DFT results

Al2 Fe8 Si1 (space group No. 12), (001) facet, thickness t = 10.6 Å | GGA-PBEsol | magnetization M 1.34 μB/atom
Ho1 Ru2 Si2 (space group No. 139), (100) facet, thickness t = 4.1 Å | r²SCAN | magnetization M 0.71 μB/atom